PBEsol predicts that a ThRu<sub>2</sub>Ge<sub>2</sub>(100) slab (space group I4/mmm) (4.2 Å slab) has a density of states within about 0.2 eV of the Fermi level of 0.867 states/eV per atom.

LDA predicts that a (111) film of Cu (about 8 Å thick) has a density of states within about 0.2 eV of the Fermi level of 0.343 states/eV per atom.

r2SCAN predicts that Na<sub>2</sub>CdSi (space group F-43m) (remark: doubtful) has a density of states within about 0.2 eV of the Fermi level of 0.011 states/eV per atom.

WC predicts that Mg<sub>2</sub>AuCd (space group Fm-3m) has a density of states within about 0.2 eV of the Fermi level of 0.284 states/eV per atom and a mean Fermi velocity of 12.81 10⁵ m/s.

PBE predicts that a ZrRuP(001) slab (space group Pnma) (10.9 Å slab) has a density of states within about 0.2 eV of the Fermi level of 0.757 states/eV per atom.

MS2 predicts that a (111)-oriented film of Co (thickness ≈ 8 Å, Rh substituted for the outermost Co) has a density of states within about 0.2 eV of the Fermi level of 0.897 states/eV per atom, a spin polarisation near the Fermi level of -48.87 % and a largest spin moment on one atom of 2.005 μB.

LDA predicts that HfTe<sub>2</sub> (space group P-3m1) has a density of states within about 0.2 eV of the Fermi level of 0.311 states/eV per atom and a mean Fermi velocity of 5.144 10⁵ m/s.

PBE predicts that the (111) surface of Al3Ag (space group Pm-3m) (9.3 Å film) has a density of states within about 0.2 eV of the Fermi level of 0.361 states/eV per atom.

PBE predicts that a Zr<sub>2</sub>OsCu(110) slab (space group P4/mmm) (4.6 Å slab) has a density of states within about 0.2 eV of the Fermi level of 0.923 states/eV per atom.

PBE gives a TiGeSi(010) slab (space group Fdd2) (4.3 Å slab) a density of states within about 0.2 eV of the Fermi level of 0.746 states/eV per atom.

PBE predicts that TiTaS<sub>2</sub> (space group Imm2) has a density of states within about 0.2 eV of the Fermi level of 0.570 states/eV per atom and a mean Fermi velocity of 4.084 10⁵ m/s.

LDA predicts that a BeCo<sub>2</sub>Si(110) slab (space group Fm-3m) (3.8 Å slab) has a density of states within about 0.2 eV of the Fermi level of 0.922 states/eV per atom.